When the reaction MoO2(C2H4)I* → MoO2I* + C2H4* on Mo(110) is calculated with optB88-vdW//rev-vdW-DF2 (remark: the same calculation in rev-vdW-DF2 missed its lab check), the activation barrier from the adsorbed reactant is 0.61 eV.
We ran r2SCAN+rVV10//rev-vdW-DF2 on the reaction Ru(tmm)(CO)3* → Ru(CO)3* + tmm* on Ru(0001) precovered with 7.5 H per nm² (1.59 nm² cell, tmm: trimethylenemethane) (remark: the same calculation in rev-vdW-DF2 missed its lab check on clean surfaces' barriers; an adsorbed state may be short-lived; DFT didn't follow the whole path) and found that its activation barrier from the adsorbed reactant is 0.41 eV.